First-principles data

Mo3Al2C (space group P4132)
functional: r2SCAN
shear modulus: 91 GPa
Young's modulus: 241 GPa

ZrNb2W (space group Fm-3m)
functional: r2SCAN
shear modulus: 38 GPa
Young's modulus: 106 GPa

Pd6Ag2S (space group Fm-3m)
functional: r2SCAN
shear modulus: 23 GPa
Young's modulus: 66 GPa

rock-salt YSb (space group Fm-3m)
functional: r2SCAN
shear modulus: 40.4 GPa
Young's modulus: 100 GPa